Simulation summary

intermetallic ScMg2Sn2 (space group Cmcm, #63) | DFT (r2SCAN) | atomic volume: 23 A^3/atom
C16H21NO2 (space group P21, #4) | r²SCAN+rVV10 | atomic volume: 8 A^3/atom
C11H13NO (space group P21, #4) | r²SCAN+rVV10 | atomic volume: 9 A^3/atom
Pd3Bi2S2 (space group C2/m) | DFT (r2SCAN) | atomic volume: 21 A^3/atom
intermetallic NbCoAl (space group P-62m, #189) | DFT (r2SCAN) | atomic volume: 14 A^3/atom
intermetallic MgZrRhPt (space group F-43m, #216) | DFT (r2SCAN) | atomic volume: 17 A^3/atom
Na3InBr4 (sodium indium bromide) (space group P2/c, #13) | r²SCAN+rVV10 | atomic volume: 28 A^3/atom
intermetallic FeCo4Ni4 (space group I4/mmm, #139) | DFT (r2SCAN) | atomic volume: 11 A^3/atom
K2TlTiCl6 (space group P-1) | r²SCAN+U+rVV10 | atomic volume: 29 A^3/atom
CsKSnI4 (space group I4mm) | r²SCAN+rVV10 | atomic volume: 49 A^3/atom
RbTa(AsO4)2 (space group C2/m, #12) | DFT (r2SCAN) | atomic volume: 17 A^3/atom
LaNp2O6 (lanthanum neptunium oxide) (space group P-1, #2) | r²SCAN+U | atomic volume: 14 A^3/atom